Crystal; Space group; Case; Functional; Summed spin population Σρ(Mg) [electrons]; Summed spin population Σρ(Mn) [electrons]; Summed spin population Σρ(O) [electrons]
cubic magnesium oxide; Fm-3m, no. 225; Mg-site Mn (Mn_{Mg}), spin-5/2 center with net charge 0 and approximately cubic (O_h) symmetry; PBEsol on HSE06 geometries; 0.05; 4.45; 0.50